Computed values

## ordered PbZr0.5Ti0.5O3 (Pm, #6), F-on-O substitution (next to 2 Zr), 1-in-18 replacement
DFT (PBE) results
substitutional energy: -0.15 eV

## sodium indium fluoride (NaInF4) (R-3m, #166), Cd-on-In substitution, 1-in-4 replacement
PW91 results
remark: doubtful: it includes the strain energy of another functional's geometry
substitutional energy: 3.78 eV

## full-Heusler Co2FeAl, Ga-on-Fe substitution, 1-in-8 replacement
DFT (PBEsol) results
substitutional energy: -0.37 eV

## Li2O (Fm-3m), Pb substituting for Li, 1 in 16
PET-OMat-S (machine-learned potential) results
substitutional energy: 6.49 eV

## Sn2CGe (Pmn21, #31), N-on-C substitution, 1-in-8 replacement
MACE-MPA-0 (machine-learned potential) results
substitutional energy: -0.97 eV

## Mg2Zn3O5 (R3m), S substituting for O (site 2 of 5), 1 in 15
MACE-MPA-0 (machine-learned potential) results
substitutional energy: 2.43 eV

## AlSb (aluminum antimonide) (P3m1, #156), Si-on-Al substitution, 1-in-18 replacement
DFT (LDA) results
remark: doubtful: it includes the strain energy of another functional's geometry
substitutional energy: 1.44 eV

## CdZn5S6 (P3m1), Br substituting for S (site 1 of 6), 1 in 18
DFT (PBEsol) results
remark: doubtful
substitutional energy: 1.63 eV

## HfReS2Se2 (P-6m2, #187), P-on-Se substitution, ε_biaxial = +2.4%, strain plane (0001) in the ordered-cell basis, doping level 1/8
DFT (PBE) results
remark: doubtful: it includes the strain energy of another functional's geometry
substitutional energy: 1.82 eV

## cobalt nickel silicide (CoNi3Si8) (Pm-3m, #221), Zn-on-Ni substitution, 1-in-6 replacement
rSCAN results
remark: doubtful: it includes the strain energy of another functional's geometry
substitutional energy: 3.38 eV

## cubic perovskite STO, Pb-on-Sr substitution, 1-in-7 replacement
DFT (PBE) results
remark: doubtful: it includes the strain energy of another functional's geometry
substitutional energy: 4.59 eV

## WZrS2Te2 (P-6m2, #187), Se-on-Te substitution, 1-in-8 replacement
r²SCAN+rVV10 results
remark: doubtful: it includes the strain energy of another functional's geometry
substitutional energy: -0.65 eV

## GaN (gallium(III) nitride), Si-on-N substitution, 1-in-18 replacement
SevenNet-0+D3(BJ) (machine-learned potential) results
substitutional energy: 6.71 eV

## Zn2HgSeTe2 (I-4m2, #119), Al-on-Hg substitution, 1-in-5 replacement
DFT (PBEsol) results
remark: doubtful
substitutional energy: 0.31 eV

## LiMoC2 (R-3m), Bi substituting for Mo, 1 in 7
SevenNet-0 (machine-learned potential) results
substitutional energy: 4.08 eV

## NaYS2 (sodium yttrium sulfide) (R-3m, #166), Bi-on-Y substitution, 1-in-7 replacement
PET-OMat-S (machine-learned potential) results
substitutional energy: 4.50 eV

## LaNbO4 (lanthanum niobate) (I41/a, #88), Ti-on-Nb substitution, 1-in-4 replacement
SevenNet-l3i5 (machine-learned potential) results
substitutional energy: 0.77 eV

## WS2 (tungsten disulphide), In-on-W substitution in a sheet, 1-in-12 replacement
DFT (PBE) results
substitutional energy: 4.98 eV

## titanium tin sulfide (TiSnS4) (Imma, #74), Bi-on-Sn substitution, 1-in-6 replacement
DFT (PBE) results
substitutional energy: 0.54 eV

## Li-Ca-Sn compound LiCaSn (P-6m2, #187), Zn-on-Li substitution (3-fold site), 1-in-12 replacement
r²SCAN+rVV10 results
substitutional energy: -0.03 eV

## ordered W0.75Mo0.25SSe (P3m1, #156), As-on-S substitution (site 3 of 4), 1-in-12 replacement
PBE+D3(BJ) results
substitutional energy: 1.98 eV

## indium gallium aluminum phosphide (In3Ga2AlP6) (P1, #1), Hg-on-In substitution (site 1 of 2), 1-in-9 replacement
DFT (PBE) results
remark: doubtful: it includes the strain energy of another functional's geometry
substitutional energy: 1.54 eV

## chalcopyrite CuInSe2 (I-42d), Hg substituting for In, 1 in 8
DFT (LDA) results
remark: doubtful: it includes the strain energy of another functional's geometry
substitutional energy: 0.91 eV

## InGaPAs (R3m), Zn substituting for Ga, 1 in 7
PET-OMAD-S (machine-learned potential) results
substitutional energy: 0.38 eV

## AlBN2 (Pmc21), Zn substituting for B, 1 in 16
PBE+D4 results
remark: doubtful: it includes the strain energy of another functional's geometry
substitutional energy: 3.51 eV

## Ta6C2N (P312), Se substituting for C (site 1 of 2), 1 in 6
DFT (PBEsol) results
substitutional energy: 4.16 eV

## zinc-blende Si0.5Ge0.5, P-on-Ge substitution, 1-in-16 replacement
PET-OMat-S (machine-learned potential) results
substitutional energy: 0.06 eV

## Bi3SbTe6, Pb-on-Bi substitution (site 1 of 3) in a sheet, 1-in-6 replacement
PBEsol+D3(BJ) results
remark: doubtful: it includes the strain energy of another functional's geometry
substitutional energy: 0.45 eV

## In (Fm-3m), Ag substituting for In, 1 in 27
DFT (PBEsol) results
substitutional energy: 0.28 eV

## NbP (I41md), Se substituting for P, under -2% of biaxial strain in the (001) plane, 1 in 18
PET-OMAD-S (machine-learned potential) results
substitutional energy: 0.50 eV

## MoSSe (P-6m2, #187), As-on-Se substitution, 1-in-8 replacement
DFT (LDA) results
remark: doubtful: it includes the strain energy of another functional's geometry
substitutional energy: 1.58 eV

## Ga2AlPAs2 (I-4m2), Zn substituting for Al, 1 in 5
rev-vdW-DF2 results
remark: doubtful: it includes the strain energy of another functional's geometry
substitutional energy: 1.28 eV